Computed values

[r²SCAN] GdTi4C2O4 [Cmcm, #63], (130) facet: surface energy σ = 1.44 J/m²
[r²SCAN+rVV10] Ca2Ru2O7 [Fd-3m], (111) surface (remark: may be polar): surface energy σ = 1.41 J/m²
[r²SCAN] Y2ThNi2 [C2/m, #12], (001) facet: surface energy σ = 0.81 J/m²
[r²SCAN] SrLaCuS3 [Pnma, #62], (111) facet: surface energy σ = 0.74 J/m²
[r²SCAN] Y2SnSb [R-3m, #166], (10-14) facet: surface energy σ = 0.66 J/m²
[r²SCAN] B20 CoSi [P213], (210) surface, no spin: surface energy σ = 2.25 J/m²
[GGA-PBEsol] Ta6NbVP8 [Pmm2, #25], (102) facet: surface energy σ = 2.65 J/m²
[r²SCAN+rVV10] SrCaI4 [P2_12_12_1, #19], (210) facet: surface energy σ = 0.29 J/m²
[r²SCAN+rVV10] Ge28Sb3 [R3m, #160], (10-11) facet: surface energy σ = 1.08 J/m²
[r²SCAN] Cu4Te5S [Pmmn, #59], (010) facet: surface energy σ = 0.23 J/m²
[r²SCAN] Zn2Sn3Ta2O13 [P-1, #2], (001) facet: surface energy σ = 1.07 J/m²
[r²SCAN+rVV10] Zn2SnGeN4 [Pc], (010) surface: surface energy σ = 1.96 J/m²